Calculated properties

When a surface Mo atom (bonded to 10 Mo, and to C of the adsorbate; 0.1 Å above the adsorbate-free surface's top heavy atom; one of 2 alike) beside reacted tricarbonyl(2,3-dimethylbutadiene)ruthenium (split into C8H10O2Ru (on Mo) and CO (on Mo)) on clean Mo(110) (coverage 0.89 per nm²) is calculated with RPBE ΔSCF on r2SCAN+rVV10 geometries (remark: its lab check passed, but had no case like this; other products may be lower), the Mo 3d5/2 core-level binding energy (CLBE, Fermi-level reference, aligned to one measured peak) is 227.69 eV and the Mo 3d5/2 binding energy shift relative to the substrate peak is -0.20 eV.